| compound | symmetry | case | functional | enthalpy of formation [eV/atom] |
|---|---|---|---|---|
| ordered In0.25Ga0.375Al0.375As | P3m1, no. 156 | ordering with P3m1 symmetry, 40% of pairs unlike | PBEsol | -0.3 |